| Formula | Symmetry | System | Theory | Remark | Result |
|---|---|---|---|---|---|
| reaction Cu(CH3C(O)CHC(CH2)O)(acac)* → Cu(acac)* + CH3C(O)CHC(CH2)O* on Al-terminated θ-CuAl2(001) | - | acac: acetylacetonate | rev-vdW-DF2 | - | TS Cu···O distance (bond cleavage) 3.16 Å; rigid-slab imaginary frequency at the first-order saddle point, given as a positive number 160 cm⁻¹; net QTAIM charge on the adsorbate in the transition state -5.09 e; ZPE correction to Ea,fwd -0.02 eV |
| W(110) surface covered by half a monolayer of oxygen on triply coordinated sites in a (2×1) pattern | - | reaction aniline → NHPh* + H* (by N-H scission, with the H going to the surface's O), 1.13 nm² supercell, gas pressure 10 Pa | transition-state theory on r2SCAN+rVV10 | this method missed its lab check on sticking probabilities; the product can fall back, so it assumes a further step that takes 1 s; with estimated vibrations | common logarithm of the net per-site reaction rate in s⁻¹ at 150 °C, competition from other reactions ignored -5.8; common logarithm of the net per-site reaction rate in s⁻¹ at 250 °C, competition from other reactions ignored -6.7; common logarithm of the net per-site reaction rate in s⁻¹ at 350 °C, competition from other reactions ignored -7.9; common logarithm of the net per-site reaction rate in s⁻¹ at 450 °C, competition from other reactions ignored -8.8 |
| Si dangling bond (backed by three O) with added H near the interface of nitrided SiO2 on Si(110) | - | 6.1 Å into the a-SiO₂ from interface 1 | DFT (r2SCAN) | one site in one model; shallow levels aren't counted; a lower structure may be missing | Fermi-level-independent charge state within the band gap of Si 0.00 e |
| monoclinic hafnium(IV) oxide | - | Al replacing Hf (Al_Hf), net spin moment: 2 μB for charge +1, 1 μB for charge 0 | DFT (r2SCAN) | the same atoms are lower as another defect; one charge would lose its carrier to a band; the host also self-traps holes; such energies were too low in their lab check | vertical photoionization energy for hole emission from charge state +1 0.60 eV |
| α-cristobalite SiO₂(101) surface with 4.9 single silanol groups per nm² | - | band of the O-H stretch of OH bonded to Hf (the higher in wavenumber of 2 such; one mode per cell) at the reacting site after the step Hf-O-H* + SiH3(NiPr2) → Hf-O-SiH3* + HNiPr2 (earlier: HfCl4 binds at O-H and loses Cl as HCl, then H2O replaces the grafted group's Cl with OH, releasing HCl (three times)), cell area 1.6 nm² | r2SCAN+rVV10 | such values missed their lab check in r2SCAN+rVV10; the product may have lower forms | ω_harm 3854 cm⁻¹; Morse estimate of the anharmonic vibrational wave number 3668 cm⁻¹; harmonic wavenumber ν̃ of the deuterated analogue (D instead of H) 2807 cm⁻¹ |
| N on O's site in amorphous In-Ga-Zn oxide (In:Ga:Zn = 2:1:2) | - | at an O site originally bonded to Ga at 1.80 Å, Zn at 1.96 Å, In at 2.10 Å, Fermi level at the conduction band minimum, against ½N2 and ½O2 | DD-PBE0 | a learned potential made the glass; not checked against measurements, and a related check on crystals missed; one site in one model | E_form, charge state +1 6.30 eV; E_form, charge state -1 3.87 eV |
| amorphous-phase Ga₂O₃ | - | Ga atom (neighbours O at 1.84, 1.89, 1.91 and 1.94 Å; nearest metal Ga at 2.72 Å; 1.71 Å from the defect) at an O vacancy (charge +1; the missing O was bonded to 3 Ga; nearest metals Ga at 1.7 Å, Ga at 1.7 Å, Ga at 2.5 Å, Ga at 3.1 Å and Ga at 3.1 Å) | LAK on r2SCAN geometries | a learned potential made the glass; this form is never the stable one in HSE06 | s contribution to the local spin moment in the PAW sphere 0.042 electrons; spin-up minus spin-down p occupancy of the atom's PAW sphere 0.048 electrons; d-projected spin population within the atomic PAW sphere 0.017 electrons |
| aqueous cleavage of the Si-O bond of Si(OH)-O at a bridgehead of the cage Si(OSiH2O)3SiH (a cluster model of SiO2) by HF | - | 3 additional explicit water molecules, 1 M etchant, associative mechanism | LC-ωPBE-D3(BJ)/SMD//B3LYP-D4 | this method missed its lab check; the change with temperature is unreliable | per-bond log10 TST rate (rate in s⁻¹) for 1 M etchant at T = 80 °C 2.5 |
| adlayer of HfCp on Hf/N-terminated HfN(100) | - | surface cell area 1.03 nm² | rev-vdW-DF2 | the program warned about an electronic state | WF at 4.9 per nm² 3.23 eV; adsorbate Bader charge, averaged over the adlayer, at 4.9 adsorbates/nm² 0.10 e |
| gas-phase dissociative ionization e⁻ + ZnMe2(PH3) → ZnMe(PH3)⁺ + CH3 + 2 e⁻ | - | - | CCSD(T)//ωB97X-D3(BJ) | not checked against measurements | reaction threshold energy from thermochemistry at 0 K 8.48 eV |
| V_O near the Si₄O₅N₂/Si(001) interface | - | 4.7 Å into the amorphous Si4O5N2 from interface 1, total charge 0, reaction: among the atoms of Si-Si + H2O, a step that breaks O-H and forms Si-H | hybrid DFT (HSE06) | one path at one site in one model; a more direct path may be much lower; may include a change elsewhere in the stack; not checked against measurements | saddle-point energy relative to the neutral site and H₂O at infinite separation 0.27 eV |
| wurtzite GaN | P63mc | S on N's site, charge +1, no free-carrier scattering, 1e20 defects/cm³, averaged over directions | r2SCAN + T-matrix and Boltzmann transport | this method missed its lab check on dopants that give free carriers; the defect's scattering is probably a little low | κL reduction at 300 K 33 %; increase in inverse thermal conductivity at 300 K 2.0 m K/kW |
| Σ29 (730)[001] symmetric tilt grain boundary in fcc Cu | - | - | DFT (r2SCAN) | this method missed its lab check | grain boundary energy 1.08 J m-2; excess volume per unit area 0.34 Å |
| isolated neutral K–Ir diatomic system | - | lowest-energy electronic solution found, head-on encounter, energy as ECM | scalar-relativistic Hartree-Fock | not checked against measurements; lacks spin-orbit coupling, which matters here | r_min at 3 eV 2.007 Å; r_min at 10 eV 1.649 Å; r_min at 30 eV 1.369 Å; r_min at 100 eV 1.085 Å |
| pristine α-Al₂O₃(0001) | - | ordered monolayer of the carboxylic acid C5H10O2 (R-COOH → RCOO* + H*, R = butyl, H* on a surface anion), molecular coverage 5.11 nm⁻², 1 per periodic cell | optB88-vdW on rev-vdW-DF2 geometries | this kind of calculation missed its lab check; such changes were mostly too negative | WF shift vs. uncoated substrate (flat-band vacuum-level step) -0.35 eV |
| gaseous MoCl3(NEt2) | - | name: trichloro(diethylamido)molybdenum | ωB97M-V//ωB97X-D3(BJ) | not checked against measurements | vertical ionisation energy (VIE) 7.94 eV; adiabatic ionization energy 7.53 eV; electron affinity at the fixed neutral geometry 1.49 eV; EA_ad 2.24 eV; vertical detachment energy of the anion 3.14 eV |